According to DFT-r2SCAN, C grain boundary diffusion along the Σ9 (221)[1-10] symmetric tilt boundary in fcc Cu (remark: this method missed its lab check) has a segregation energy relative to the most stable site in bulk Cu (negative = favourable) of -0.70 eV.